DFT results

* orthorhombic ordered Rb2Zr0.5Ti0.5Sb2 (I222): hybrid DFT (HSE06) energy relative to the composition-weighted average of Rb2TiSb2 and Rb2ZrSb2 in their Ibam forms 3.207 meV atom⁻¹